InGaZnO4 quenched into the amorphous state at 3 K ps⁻¹, Ga atom (bonded to 4 O at 1.81 to 1.92 Å) (the higher in coupling of 2 such), defect-free, melt-quenched sample 2 | LAK on r²SCAN geometries (remark: such values missed their lab check; a learned potential made the glass) | ⁷¹Ga NMR quadrupolar coupling parameter C_Q: 27.4 MHz